Calculations on an O atom (bonded to 2 In, 1 Ga and 1 Zn at 1.98 to 2.29 Å) in low-density a-InGaZnO4 model with ρ = 5.53 g·cm⁻³ (melt-quench model no. 1, without defects) with r2SCAN with semicore states (remark: such values missed their lab check; a learned potential made the glass) yield a C_Q(¹⁷O) of -2.48 MHz.